First-principles data

crystal; space group; case; functional; calculated bandgap [eV]; measured
Ba2CaTaO6; C2/m; (010) surface, 8.9 Å film; DFT-HSE06; 0.00; -
Ge2SeTe; P2_1/m; ultrathin sheet, 1 layer; GW (G0W0@r2SCAN); 0.92; -
RuPdPtO6; P312; -; r2SCAN+rVV10+SOC; 0.00; -
TaW4S8Se2; Cm; -; HISS; 0.00; -
BaAuIn3; I4mm; (100) slab, 9.5 Å film; DFT-HSE06; 0.00; -
Hf2ZrTiTe8; C2/m; -; r2SCAN+D3(BJ); 0.00; -
Mg3In2Ga3; C2/m; -; DFT-r2SCAN; 0.00; -
Mg2Ge; P-62m; -; rVV10; 0.00; Mg2Ge (CaF2 type, Fm-3m): band gap = 0.57 eV (indirect, optical)
HfCu2; P6/mmm; -; vdW-DF3-opt2; 0.00; -
Rh5Ni4; I4/mmm; (001) slab, 7.3 Å film; DFT-HSE06; 0.00; -
Ca2Ru3O8; C2/m; -; DFT-r2SCAN; 0.00; -
Sc3CoIn3Ge2; P-62m; (10-10) slab, 6.1 Å film; DFT-HSE06; 0.00; -